Computed values

r2SCAN gives the (100) facet of CoPt2O (C2/m) a surface energy per unit area of 1.04 J/m^2.
r2SCAN predicts that Pd6S (P-3m1) has a calculated VBM–CBM gap of 0.00 eV.
r2SCAN+rVV10 predicts that RbYHf2O6 (P2_1/m) has a modulus of elasticity in shear of 96 GPa and an elastic modulus (E) of 244 GPa.
r2SCAN gives ScMo2N4 (P6_3/mmc) a calculated VBM–CBM gap of 0.00 eV.